MgZn$_3$Se$_3$Te [Amm2] by DFT-PBEsol (remark: doubtful) -> low-frequency dielectric constant 10